With PET-OMAD-S (machine-learned potential), we obtain for Cu2K2Si3C (space group I4mm) a highest zone-center phonon frequency of the computed cell of 1201 cm⁻¹.